DFT results

DD-PBE0 predicts that amorphous indium tungsten zinc oxide (In:W:Zn = 3:1:2 in atomic ratio) with interstitial hydrogen (EF = E_CBM, μ = ½E(H2)) (remark: a learned potential made the glass; not checked against measurements; single trapped electrons weren't searched, and may be lower in hybrids) has a std. dev. over samples of E_f at the most stable site, charge +1 of 0.19 eV and a s.d. across samples of the lowest-energy-site defect formation energy (charge state -1, hydride-only data for charge state -1) of 0.19 eV.